formula, system, theory, remark, E_ads for reactive adsorption from the gas phase (negative if exothermic) [eV]
TaCl₅ adsorbed on the clean m-HfO₂(001) surface, "coverage 0.95 per nm², reacted: split into TaCl4 (on Hf and O) and Cl (on Hf), 1 Ta-Cl bond opened", RPBE-D3//r²SCAN+rVV10, "not checked against measurements; the surface is metastable, as it has a lower form; other products may be lower", -3.43
"ZrCp(NMe2)3 adsorbed on Ge(100)-(2×1), with one H on each dimer atom", "coverage 0.78 per nm², reacted: ZrC11H24N3 (with H from the surface, on Ge)", ωB97M-V//r²SCAN+rVV10, not checked against measurements; other products may be lower, -1.16
acetylacetone (enol) adsorbed on α-cristobalite SiO2(101) with 4.9 Si-H per nm², "coverage 0.61 per nm², reacted: C5H9O2 (with H from the surface, on Si)", HSE06-D3//r²SCAN+rVV10, not checked against measurements; other products may be lower, -1.59
B₂H₆ adsorbed on chlorinated rutile TiO₂(110) with 2.6 terminal and 2.6 bridging Cl per nm², "coverage 0.87 per nm², reacted: split into B2H5 (on O) and H (on O), 1 B-H bond opened", RPBE-D3//r²SCAN+rVV10, not checked against measurements; depends on the slab's thickness; other products may be lower, -1.23
"GaMe3 adsorbed on GaN(0001), with H on three in four of the top Ga atoms", "coverage 0.95 per nm², reacted: split into GaC2H6 (on H) and CH3 (on Ga), 1 Ga-C bond opened", HSE06-D3//r²SCAN+rVV10, not checked against measurements; the slab has an unscreened polarization field; other products may be lower, -2.15
Zr(NMe2)4 adsorbed on bare Ti(0001), "coverage 0.84 per nm², reacted: split into ZrC8H23N4 (on Ti) and H (on Ti), 2 C-H bonds opened and 1 Zr-H bond formed", r²SCAN+rVV10, this method missed its lab check; the slab's magnetism is unchecked; the slab's magnetism is probably much exaggerated; other products may be lower, -5.45